Computed values

Sc3Ag2Zn3 [P-62m] / r²SCAN / field gradient Vzz (Zn) 4.65 ×10²¹ V/m² / field gradient's asymmetry (Zn) 0.81 / quadrupole coupling size (Zn) 13.7 MHz / highest NQR line (Zn) 3.74 MHz
La2In [P-6m2] / r²SCAN / nearest neighbours (La–La) 3.23 Å / nearest neighbours (La–In) 3.29 Å
BaLuCo4O7 [Cc] / r2SCAN+U / electrons per atom (filled shells, Co 3d) 7.1 / band centre from the valence band top (filled shells, Co 3d) -3.27 eV / electrons per atom (filled shells, O 2p) 5.2 / band centre from the valence band top (filled shells, O 2p) -3.32 eV
YPd3Al2 [P6_3/mmc] / r²SCAN / elastic constant (C11) 219 GPa / elastic constant (C12) 102 GPa / elastic constant (C13) 85.2 GPa / elastic constant (C33) 168 GPa / elastic constant (C44) 57.6 GPa
C15H13NO4 [P-1] / r2SCAN+rVV10 shifted to the HSE06 gap / refractive index at 589 nm (at 32° from b) 1.68 / refractive index at 589 nm (at 20° from c) 2.01 / refractive index at 589 nm (at 25° from a) 2.19
Li2SrZn2Ge2 [R-3m] / r²SCAN / interband ε2 (3 eV) 15 / interband ε2 (5 eV) 7.4
La3PtCu2In3 [P-62m] / r²SCAN / states at the Fermi level per eV per atom of its element (La 5d) 0.92 / states at the Fermi level per eV per atom of its element (La 4f) 0.092 / states at the Fermi level per eV per atom of its element (Pt 5d) 0.19 / states at the Fermi level per eV per atom of its element (Cu 3d) 0.075 / states at the Fermi level per eV per atom of its element (In 5s) 0.021 / states at the Fermi level per eV per atom of its element (In 5p) 0.59
Fe3TiO6 [P1] / r2SCAN+U / elastic constant (C11) 338 GPa / elastic constant (C12) 166 GPa / elastic constant (C13) 141 GPa / elastic constant (C22) 307 GPa / elastic constant (C23) 134 GPa / elastic constant (C33) 291 GPa
K3Zr(SO4)F5·H2O [P2_1/c] / r²SCAN / energy above hull 2 meV/atom / cohesive energy 4.64 eV/atom / density 2.85 g/cm³
YMgZnGa [F-43m] / r²SCAN / mean Bader basin volume (Y) 16.6 Å³ / mean Bader basin volume (Mg) 6.7 Å³ / mean Bader basin volume (Zn) 26.1 Å³ / mean Bader basin volume (Ga) 30.4 Å³
NaMg2V3O10 [P-1] / r²SCAN / elastic constant (C44) 33.2 GPa / elastic constant (C55) 34.3 GPa / elastic constant (C66) 33.0 GPa / elastic constant (C14) 3.2 GPa / elastic constant (C15) -4.5 GPa / elastic constant (C16) -5.7 GPa
La4Bi2AsP [P2/m] / r2SCAN+rVV10 / resistivity times mean free path along worst axis 179 ×10⁻¹⁶ Ω m²